Within optB88-vdW//r2SCAN+rVV10, the reaction O-H* + Hf(NMe2)4 → O-Hf(NMe2)3* + HNMe2 (Hf(NMe2)4 = tetrakis(dimethylamido)hafnium) at a full inhibitor layer of (dimethylamino)trimethylsilane (bound by SiMe3(NMe2) + H* → SiC3H9* + C2H7N; 3.1 per nm²), less one molecule per cell, on hydroxylated monoclinic HfO2(-111), with 2.3 terminal OH and 2.3 bridging OH per nm² (1.31 nm² cell) (remark: not checked against measurements; a surface atom is drawn up, over an unknown barrier; other bonds change too; the reference layer relaxed to a lower form) is found to have a reaction energy (from the separated reactants to the separated products) of -1.26 eV.